Cu(111) with adsorbed H2O by rev-vdW-DF2 -> O-H bond length within the adsorbate 0.98 Å